DFT results

Task: estimate the PBEsol result for SiGe/Ge7Sn (−2.5% strain) with Si–Si pairs.
Answer: magnitude of ε_barrier 1.51 %

Task: estimate the PBEsol result for the AlIn3P2As2-on-Ga3InAs4 stack (Ga3InAs4 strain −0.5%, anion-first sequence).
Answer: magnitude of ε_barrier 2.42 %

Q: What does PBEsol give for the cation-first AlGaP2/GaInAs2 interface with GaInAs2 under −1% strain?
A: The magnitude of ε_barrier is 6.61 %.

Task: estimate the PBEsol result for cation-initiated AlGaP2 on silicon strained by +1%.
Answer: magnitude of ε_barrier 0.630 %